DFT results

* MgYZn₂ (Fm3̄m, #225): r²SCAN wavelength of the dip in R(λ) 580 nm, reflectance at the dip minimum 38 %
* BrClLiNa (P6₃mc, #186): r2SCAN+rVV10 average QTAIM atomic volume of Na 9.3 Å³, average QTAIM atomic volume of Li 3.8 Å³, average QTAIM atomic volume of Br 43.5 Å³, average QTAIM atomic volume of Cl 38.0 Å³